Crystal & Symmetry & System & Theory & Result \\
\hline
ordered Hf0.5Ti0.5O2 & P2_1/m, #11 & - & PET-MAD-S 1.6+D3(BJ) (machine-learned potential) & V/N 10.6 Å³ per atom \\
ScBN2 & P-6m2 & on the lattice of AlBN2 & rVV10 & average nearest-neighbor distance 1.667 angstrom; average Sc-site bond length (3 nearest neighbors) 1.667 angstrom \\